r²SCAN gives CuInGa3 (space group P21/m) a spectral extent of optical hyperbolicity of 0.00 eV and a mean ε2 over 800–2500 nm (interband only, no Drude term) of 104.